r²SCAN run on Cs2Na2SnSi11As8P4 (Pm, #6) finished: bulk modulus = 29 GPa
r²SCAN run on Dy4O5Se (P-3m1, #164) finished: bulk modulus = 140 GPa